DFT results

According to rev-vdW-DF2, the IrO(CH$_{2}$CHCH$_{2}$)/Ir(111) adsorption system has a d$_{min}$(Ir_ads-Ir_surf) of 2.46 Å, a shortest adsorbate-to-substrate C–Ir bond distance of 2.13 Å, a maximum C-C bond length within the adsorbate of 1.50 Å, an Ir–C bond length in the adsorbate of 2.08 Å and an Ir–O bond length in the adsorbate of 1.73 Å.